Computed values

With DFT (r2SCAN), we obtain for MgCo2Sn2 (Pmmn) a DOS at the Fermi level of 0.55 per eV per atom.
With DFT (r2SCAN), we obtain for ScAg<sub>2</sub> (I4/mmm) an enthalpy of formation of -0.3 eV per atom.